{"formula": "Pt₂Pd₃Ge₂Si₃", "sg": "P3m1, trigonal", "case": "at 10 GPa", "xc": "LDA", "density of states N(E) averaged over approximately EF ± 0.2 eV [states/eV per atom]": 0.393}
{"formula": "SrGa₂TiO₆", "sg": "R32, rhombohedral", "xc": "r²SCAN", "theoretical direct band gap [eV]": 2.281}